Task: estimate the PET-OMAD-S (machine-learned potential) result for BaMgAuGa2 in Imm2.
Answer: ΔEf -0.51 eV atom⁻¹

Q: What does TASK give for the (010) surface plane of Pd4Cu5 in Immm, #71 (film 8.0 angstroms in thickness)?
A: The WF is 4.09 eV.